DFT results

According to PBEsol on HSE06 geometries, the Mo_Zr defect in monoclinic ZrO2 (No. 14) (charge +1, spin 1/2, about C1 symmetry, nucleus: Mo with 7 O at 1.88 to 2.31 Å, part of the defect and with the most spin) (remark: transition-metal guests' couplings missed their lab check; the orbital term is left out, and may be large) has an isotropic ⁹⁵Mo hyperfine coupling a of 57.1 MHz and an anisotropic ⁹⁵Mo hyperfine constant b (A∥ = a + 2b) of -32.4 MHz.